DFT results

Q: What does PBE0-D3(BJ)//ωB97X-D3(BJ) give for the gas-phase reaction e + SiH(NSi2H6) → SiH + NSi2H6⁺ + 2e with rearrangement of the cation (remark: not checked against measurements)?
A: The reaction threshold energy from thermochemistry at 0 K is 10.36 eV.

Q: What does PBE0-D3(BJ)//ωB97X-D3(BJ) give for the gas-phase dissociative electron attachment e⁻ + CrCl → Cr⁻ + Cl (remark: not checked against measurements)?
A: The reaction threshold energy from thermochemistry at 0 K is 3.44 eV.

Q: What does B2GP-PLYP-D3(BJ)//ωB97X-D3(BJ) give for the gas-phase dissociative electron attachment e⁻ + SiFCl2 → SiFCl + Cl⁻ (remark: not checked against measurements)?
A: The reaction threshold energy from thermochemistry at 0 K is -0.76 eV.

Task: estimate the PBE0-D3(BJ)//ωB97X-D3(BJ) result for the gas-phase dissociative ionization e⁻ + AlH2(OiPr) → AlH(OiPr) + H⁺ + 2 e⁻ (remark: not checked against measurements).
Answer: reaction threshold energy from thermochemistry at 0 K 17.01 eV

Q: What does B2GP-PLYP-D3(BJ)//ωB97X-D3(BJ) give for the gas-phase dissociative electron attachment e⁻ + Ni(allyl) → Ni + allyl⁻ (remark: not checked against measurements)?
A: The reaction threshold energy from thermochemistry at 0 K is 1.45 eV.

Task: estimate the CCSD(T)//ωB97X-D3(BJ) result for dissociative electron attachment to gas-phase Ta(SH)3 forming SH⁻ and Ta(SH)2 (remark: not checked against measurements; a ground state's spin is unsure; the neutral has a lower form).
Answer: reaction threshold energy from thermochemistry at 0 K 1.62 eV

Q: What does r2SCAN-D4//ωB97X-D3(BJ) give for the gas-phase ion-pair formation e⁻ + SiCl2I → SiCl2⁺ + I⁻ + e⁻ (remark: not checked against measurements)?
A: The reaction threshold energy from thermochemistry at 0 K is 8.03 eV.

Q: What does B2GP-PLYP-D3(BJ)//ωB97X-D3(BJ) give for the gas-phase dissociative electron attachment e⁻ + Mo(C6H6)(CO) → Mo(C6H6)⁻ + CO (remark: not checked against measurements)?
A: The reaction threshold energy from thermochemistry at 0 K is 1.58 eV.

Q: What does B2GP-PLYP-D3(BJ)//ωB97X-D3(BJ) give for Cu⁻ formation from gaseous Cu(NH3) by electron attachment with loss of neutral NH3 (remark: not checked against measurements)?
A: The reaction threshold energy from thermochemistry at 0 K is -0.55 eV.

Task: estimate the ωB97M-V//ωB97X-D3(BJ) result for the gas-phase ion-pair formation e⁻ + GaCl(OMe) → GaCl⁻ + OCH3⁺ (rearranged) + e⁻ (remark: not checked against measurements).
Answer: reaction threshold energy from thermochemistry at 0 K 8.36 eV

Task: estimate the CCSD(T)//ωB97X-D3(BJ) result for the gas-phase dissociative ionization e⁻ + Sn(OMe)3 → Sn(OMe)2⁺ (rearranged) + OCH3 + 2 e⁻ (remark: not checked against measurements).
Answer: reaction threshold energy from thermochemistry at 0 K 9.68 eV

Q: What does PBE0-D3(BJ)//ωB97X-D3(BJ) give for the gas-phase dissociative electron attachment e⁻ + ZrCl3(NMe2) → ZrCl2(NMe2) + Cl⁻ (remark: not checked against measurements)?
A: The reaction threshold energy from thermochemistry at 0 K is 1.44 eV.

Q: What does ωB97M-V//ωB97X-D3(BJ) give for the gas-phase dissociative ionization e⁻ + TiOBr → TiO⁺ + Br + 2 e⁻ (remark: not checked against measurements)?
A: The reaction threshold energy from thermochemistry at 0 K is 10.79 eV.

Q: What does ωB97M-V//ωB97X-D3(BJ) give for the gas-phase dissociative electron attachment e⁻ + HfMe4 → HfMe3 + CH3⁻ (remark: not checked against measurements)?
A: The reaction threshold energy from thermochemistry at 0 K is 3.53 eV.

Q: What does r2SCAN-D4//ωB97X-D3(BJ) give for gas-phase negative ion formation via e⁻ + CFClI2 → CFClI + I⁻ (remark: not checked against measurements)?
A: The reaction threshold energy from thermochemistry at 0 K is -1.35 eV.

Task: estimate the r2SCAN-D4//ωB97X-D3(BJ) result for the gas-phase ion-pair formation e⁻ + GeMe2I2 → GeMe2I⁺ + I⁻ + e⁻ (remark: not checked against measurements).
Answer: reaction threshold energy from thermochemistry at 0 K 6.67 eV

Task: estimate the PBE0-D3(BJ)//ωB97X-D3(BJ) result for the gas-phase ion-pair dissociation e⁻ + SOCl → SCl⁺ + O⁻ + e⁻ (remark: not checked against measurements).
Answer: reaction threshold energy from thermochemistry at 0 K 12.96 eV

Task: estimate the PBE0-D3(BJ)//ωB97X-D3(BJ) result for the gas-phase dissociative ionization e⁻ + Fe(C4H6)(CO) → Fe(CO) + 1,3-C4H6⁺ + 2 e⁻ (ligand: butadiene) (remark: not checked against measurements; a ground state's spin is unsure).
Answer: reaction threshold energy from thermochemistry at 0 K 10.95 eV

Q: What does ωB97M-V//ωB97X-D3(BJ) give for the gas-phase dissociative electron attachment e⁻ + HfI(NMe2)3 → HfI(NMe2)2⁻ + NMe2 (remark: not checked against measurements)?
A: The reaction threshold energy from thermochemistry at 0 K is 3.77 eV.

Task: estimate the CCSD(T)//ωB97X-D3(BJ) result for the gas-phase electron-impact dissociative ionization MoOBr3 + e⁻ → Br⁺ + MoOBr2 + 2e⁻ (remark: not checked against measurements; some of this molecule's thresholds have a large triples correction).
Answer: reaction threshold energy from thermochemistry at 0 K 14.39 eV

Q: What does PBE0-D3(BJ)//ωB97X-D3(BJ) give for the gas-phase dissociative electron attachment e⁻ + Au(PMe3) → Au⁻ + PMe3 (remark: not checked against measurements)?
A: The reaction threshold energy from thermochemistry at 0 K is -0.61 eV.

Task: estimate the PBE0-D3(BJ)//ωB97X-D3(BJ) result for the gas-phase ion-pair formation e⁻ + ZnCl(hfac) → ZnCl⁺ + hfac⁻ + e⁻ (hfac: hexafluoroacetylacetonato) (remark: not checked against measurements).
Answer: reaction threshold energy from thermochemistry at 0 K 9.15 eV

Q: What does PBE0-D3(BJ)//ωB97X-D3(BJ) give for the gas-phase dissociative ionization e⁻ + Ni(vtms)(CO)2 → Ni(vtms)(CO)⁺ (rearranged) + CO + 2 e⁻ (vtms: vinyltrimethylsilane) (remark: not checked against measurements; the double hybrid and the other functionals disagree)?
A: The reaction threshold energy from thermochemistry at 0 K is 8.15 eV.

Task: estimate the PBE0-D3(BJ)//ωB97X-D3(BJ) result for the gas-phase dissociative electron attachment e⁻ + InMe2(OSiH3) → InMe(OSiH3)⁻ + CH3 (remark: not checked against measurements).
Answer: reaction threshold energy from thermochemistry at 0 K 0.60 eV